Calculations on aqueous-phase OH⁻ attack cleaving the Si–O linkage of a SiF$_3$-OB(OH)$_2$ cluster representing borosilicate glass (associative pathway, 3 additional explicit waters, etchant concentration 1 mol/L) with ωB97M-V/SMD//B3LYP-D4 (remark: this method missed its lab check) yield a gas-phase electronic contribution to ΔG‡ at 25 °C of 139.8 kJ/mol, an implicit-solvent correction to the activation free energy at 25 °C of -76.0 kJ/mol, a ΔZPE‡ at 25 °C of -9.5 kJ/mol, a thermal enthalpy part of the Gibbs energy barrier at 25 °C of -7.5 kJ/mol and an entropy term (-TΔS) of the free energy barrier at 25 °C of 17.3 kJ/mol.

Calculations on the aqueous oxidation of the Si-H bond of Si(OH)F2-H by HO2⁻ (3 further explicit waters, etchant at 1 mol/L, multistep oxidation) with ωB97M-V/SMD//B3LYP-D4 (remark: this method missed its lab check; probably too high, as this functional overestimates saddles with a long O-O bond) yield a gas-phase electronic contribution to ΔG‡ at 25 °C of 113.2 kJ/mol, an implicit-solvent correction to the activation free energy at 25 °C of -13.4 kJ/mol, a ΔZPE‡ at 25 °C of -14.9 kJ/mol, a thermal enthalpy part of the Gibbs energy barrier at 25 °C of 1.4 kJ/mol and an entropy term (-TΔS) of the free energy barrier at 25 °C of -3.3 kJ/mol.

Calculations on the aqueous cleavage of the Ta-O bond of TaO(OH)2-OTaO(OH)2 (a cluster model of Ta2O5) by HBr (3 further explicit waters, etchant at 1 mol/L, its parts already together, a path on which the metal first binds the new group) with ωB97M-V/SMD//B3LYP-D4 (remark: this method missed its lab check; the metal has fewer neighbors than in many solids, so may react far more easily than its film; the metal may hold too few waters; ωB97M-V's barriers on metals are below measured ones; forms with a further bridge, which can be much lower, were left out) yield a gas-phase electronic contribution to ΔG‡ at 25 °C of 95.7 kJ/mol, an implicit-solvent correction to the activation free energy at 25 °C of -39.7 kJ/mol, a ΔZPE‡ at 25 °C of 1.8 kJ/mol, a thermal enthalpy part of the Gibbs energy barrier at 25 °C of -3.4 kJ/mol and an entropy term (-TΔS) of the free energy barrier at 25 °C of 6.4 kJ/mol.

With ωB97M-V/SMD//B3LYP-D4, we obtain for the aqueous oxidation of the Si-Si bond of SiH-Si at a corner of a ten-atom cage cut from silicon and capped with H, as on a (111) face (a cluster model of silicon) by peracetic acid (3 further explicit waters, etchant at 1 mol/L, one-step oxidation) (remark: this method missed its lab check) a gas-phase electronic contribution to ΔG‡ at 25 °C of 132.0 kJ/mol, an implicit-solvent correction to the activation free energy at 25 °C of -61.8 kJ/mol, a ΔZPE‡ at 25 °C of -1.2 kJ/mol, a thermal enthalpy part of the Gibbs energy barrier at 25 °C of 3.0 kJ/mol and an entropy term (-TΔS) of the free energy barrier at 25 °C of 49.5 kJ/mol.

Calculations on HF$_2$⁻-induced splitting of Sc(OH)$_2$(H$_2$O)-NHSc(OH)$_2$(H$_2$O) (ScN model cluster) at its Sc–N bond under aqueous conditions (3 added explicit waters, c(etchant) = 1 mol/L, via initial addition of the new group to the metal) with ωB97M-V/SMD//B3LYP-D4 (remark: this method missed its lab check; the metal has fewer neighbors than in many solids, so may react far more easily than its film; the metal may hold too few waters; ωB97M-V's barriers on metals are below measured ones; forms with a further bridge, which can be much lower, were left out) yield a gas-phase electronic contribution to ΔG‡ at 25 °C of 42.2 kJ/mol, an implicit-solvent correction to the activation free energy at 25 °C of 14.3 kJ/mol, a ΔZPE‡ at 25 °C of -5.0 kJ/mol, a thermal enthalpy part of the Gibbs energy barrier at 25 °C of -1.3 kJ/mol and an entropy term (-TΔS) of the free energy barrier at 25 °C of 1.5 kJ/mol.

Calculations on the oxidation of the Si–H bond in Si(OH)F$_2$-H by H$_2$O$_2$ in aqueous solution (stepwise oxidative pathway, 1 M etchant, 3 added explicit waters) with ωB97M-V/SMD//B3LYP-D4 (remark: this method missed its lab check) yield a gas-phase electronic contribution to ΔG‡ at 25 °C of 50.4 kJ/mol, an implicit-solvent correction to the activation free energy at 25 °C of -11.7 kJ/mol, a ΔZPE‡ at 25 °C of 3.2 kJ/mol, a thermal enthalpy part of the Gibbs energy barrier at 25 °C of -2.9 kJ/mol and an entropy term (-TΔS) of the free energy barrier at 25 °C of 56.0 kJ/mol.

With ωB97M-V/SMD//B3LYP-D4, we obtain for the aqueous cleavage of the Sn-O bond of Sn(CH3)(OH)2-OSn(OH)2CH3 (a cluster model of a tin-oxo resist) by F⁻ (3 further explicit waters, etchant at 1 mol/L, a path on which the metal first binds the new group) (remark: this method missed its lab check; the metal has fewer neighbors than in many solids, so may react far more easily than its film; the metal may hold too few waters; ωB97M-V's barriers on metals are below measured ones; forms with a further bridge, which can be much lower, were left out) a gas-phase electronic contribution to ΔG‡ at 25 °C of 35.2 kJ/mol, an implicit-solvent correction to the activation free energy at 25 °C of 6.9 kJ/mol, a ΔZPE‡ at 25 °C of -4.8 kJ/mol, a thermal enthalpy part of the Gibbs energy barrier at 25 °C of -0.3 kJ/mol and an entropy term (-TΔS) of the free energy barrier at 25 °C of -0.5 kJ/mol.

With ωB97M-V/SMD//B3LYP-D4, we obtain for F⁻ attack on a GeH$_2$(OH)-SiH$_3$ cluster representing SiGe with Ge–Si bond rupture in aqueous medium (associative pathway, 3 additional explicit waters, etchant concentration 1 mol/L) (remark: this method missed its lab check; ωB97M-V's barriers for Ge and SiGe are far above those from measured etch rates) a gas-phase electronic contribution to ΔG‡ at 25 °C of -13.8 kJ/mol, an implicit-solvent correction to the activation free energy at 25 °C of 93.2 kJ/mol, a ΔZPE‡ at 25 °C of -1.2 kJ/mol, a thermal enthalpy part of the Gibbs energy barrier at 25 °C of -3.9 kJ/mol and an entropy term (-TΔS) of the free energy barrier at 25 °C of 62.1 kJ/mol.

Calculations on the oxidation of the Si-H bond in the SiGe cluster model Si(GeH$_3$)(SiH$_3$)$_2$-H by aqueous peracetic acid (oxidation by a one-step mechanism, 1 mol dm⁻³ etchant, 3 explicit water molecules added) with ωB97M-V/SMD//B3LYP-D4 (remark: this method missed its lab check; B3LYP-D4 and ωB97M-V disagree, so the saddle may be misplaced; probably too high, as this functional overestimates saddles with a long O-O bond) yield a gas-phase electronic contribution to ΔG‡ at 25 °C of 116.2 kJ/mol, an implicit-solvent correction to the activation free energy at 25 °C of -20.6 kJ/mol, a ΔZPE‡ at 25 °C of -3.7 kJ/mol, a thermal enthalpy part of the Gibbs energy barrier at 25 °C of 2.2 kJ/mol and an entropy term (-TΔS) of the free energy barrier at 25 °C of 49.9 kJ/mol.

Calculations on the aqueous cleavage of the Si-O bond of Si(CH3)3-OSi(OH)3 (a cluster model of a silylated oxide or low-k film) by water (helped by NH3) (3 extra explicit H2O, [etchant] = 1 M, direct route, no adduct) with ωB97M-V/SMD//B3LYP-D4 (remark: this method missed its lab check) yield a gas-phase electronic contribution to ΔG‡ at 25 °C of 61.3 kJ/mol, an implicit-solvent correction to the activation free energy at 25 °C of -34.4 kJ/mol, a ΔZPE‡ at 25 °C of 5.4 kJ/mol, a thermal enthalpy part of the Gibbs energy barrier at 25 °C of -2.0 kJ/mol and an entropy term (-TΔS) of the free energy barrier at 25 °C of 59.7 kJ/mol.

Calculations on the aqueous cleavage of the Si-N bond of Si(NHSiH3)3-NH2 (a cluster model of silicon nitride) by water (helped by NH4⁺) (associative pathway, 3 additional explicit waters, etchant concentration 1 mol/L) with ωB97M-V/SMD//B3LYP-D4 (remark: this method missed its lab check; the vibrations don't confirm a saddle; ωB97M-V's Si-N barriers are far below those from measured etch rates) yield a gas-phase electronic contribution to ΔG‡ at 25 °C of -54.3 kJ/mol, an implicit-solvent correction to the activation free energy at 25 °C of 39.9 kJ/mol, a ΔZPE‡ at 25 °C of 12.7 kJ/mol, a thermal enthalpy part of the Gibbs energy barrier at 25 °C of -2.3 kJ/mol and an entropy term (-TΔS) of the free energy barrier at 25 °C of 60.4 kJ/mol.

Calculations on the aqueous cleavage of the In-N bond of In(OH)2(H2O)-NHIn(OH)2(H2O) (a cluster model of InN) by F⁻ (3 further explicit waters, etchant at 1 mol/L, a path on which the metal first binds the new group) with ωB97M-V/SMD//B3LYP-D4 (remark: this method missed its lab check; the metal has fewer neighbors than in many solids, so may react far more easily than its film; the metal may hold too few waters; ωB97M-V's barriers on metals are below measured ones; forms with a further bridge, which can be much lower, were left out) yield a gas-phase electronic contribution to ΔG‡ at 25 °C of 71.1 kJ/mol, an implicit-solvent correction to the activation free energy at 25 °C of 1.1 kJ/mol, a ΔZPE‡ at 25 °C of -1.7 kJ/mol, a thermal enthalpy part of the Gibbs energy barrier at 25 °C of -1.3 kJ/mol and an entropy term (-TΔS) of the free energy barrier at 25 °C of 2.0 kJ/mol.

Calculations on hydrolytic Si–N scission mediated by aqueous NH$_3$ in a Si(NHSiH$_3$)$_2$F-NHSiH$_3$ cluster representing silicon nitride (associative pathway, 3 additional explicit waters, etchant concentration 1 mol/L) with ωB97M-V/SMD//B3LYP-D4 (remark: this method missed its lab check; a lower path may exist; ωB97M-V's Si-N barriers are far below those from measured etch rates) yield a gas-phase electronic contribution to ΔG‡ at 25 °C of -16.8 kJ/mol, an implicit-solvent correction to the activation free energy at 25 °C of 6.1 kJ/mol, a ΔZPE‡ at 25 °C of 6.5 kJ/mol, a thermal enthalpy part of the Gibbs energy barrier at 25 °C of 1.3 kJ/mol and an entropy term (-TΔS) of the free energy barrier at 25 °C of 51.9 kJ/mol.

With ωB97M-V/SMD//B3LYP-D4, we obtain for the aqueous cleavage of the Si-Br bond of SiH3-Br by HF (3 further explicit waters, etchant at 1 mol/L, associative path) (remark: this method missed its lab check) a gas-phase electronic contribution to ΔG‡ at 25 °C of -2.6 kJ/mol, an implicit-solvent correction to the activation free energy at 25 °C of -13.0 kJ/mol, a ΔZPE‡ at 25 °C of 1.0 kJ/mol, a thermal enthalpy part of the Gibbs energy barrier at 25 °C of 1.8 kJ/mol and an entropy term (-TΔS) of the free energy barrier at 25 °C of 38.6 kJ/mol.

Calculations on Ge-Ge bond breaking by HF in aqueous germanium etching (cluster model GeHF$_2$-GeH$_3$) (associative pathway, 3 additional explicit waters, etchant concentration 1 mol/L) with ωB97M-V/SMD//B3LYP-D4 (remark: this method missed its lab check; the vibrations don't confirm a saddle; ωB97M-V's barriers for Ge and SiGe are far above those from measured etch rates) yield a gas-phase electronic contribution to ΔG‡ at 25 °C of 131.0 kJ/mol, an implicit-solvent correction to the activation free energy at 25 °C of -11.8 kJ/mol, a ΔZPE‡ at 25 °C of -3.3 kJ/mol, a thermal enthalpy part of the Gibbs energy barrier at 25 °C of 3.4 kJ/mol and an entropy term (-TΔS) of the free energy barrier at 25 °C of 42.0 kJ/mol.

Calculations on the aqueous cleavage of the Zn-O bond of Zn(OH)(H2O)2-OGa(OH)2(H2O) (a cluster model of an oxide of In, Ga, Zn or Sn, such as IGZO or ITO) by HCl (3 further explicit waters, etchant at 1 mol/L, its parts already together, a path on which the metal first binds the new group) with ωB97M-V/SMD//B3LYP-D4 (remark: this method missed its lab check; the metal has fewer neighbors than in many solids, so may react far more easily than its film; the metal may hold too few waters; ωB97M-V's barriers on metals are below measured ones; forms with a further bridge, which can be much lower, were left out) yield a gas-phase electronic contribution to ΔG‡ at 25 °C of 37.6 kJ/mol, an implicit-solvent correction to the activation free energy at 25 °C of -21.2 kJ/mol, a ΔZPE‡ at 25 °C of -0.2 kJ/mol, a thermal enthalpy part of the Gibbs energy barrier at 25 °C of -1.4 kJ/mol and an entropy term (-TΔS) of the free energy barrier at 25 °C of 4.0 kJ/mol.